With DFT-r2SCAN, we obtain for S migration by the vacancy mechanism in HfO2 (Pca21) (path: the lowest for long-range travel along one line, on O's site, paired with a vacancy of O, charge 0) (remark: a rival form or path lies close; it may have changed its form; not checked against measurements) a migration barrier at a hydrostatic volume change of -1.5% of 2.866 eV.